Computed values

| Compound | Space group | Case | Method | HSE06+SOC band gap of the bands used [eV] |
|---|---|---|---|---|
| LiTl2ZnScTe4 | R3m, No. 160 | temperature: 600, bands: hse06, carriers: holes, doping: 19 | r2SCAN's bands fitted to HSE06's (with spin-orbit coupling) | 0.71 |
| In2SnSe4 | P-3m1, No. 164 | temperature: 600, bands: hse06, carriers: holes, doping: 19 | r2SCAN's bands fitted to HSE06's (with spin-orbit coupling) | 0.38 |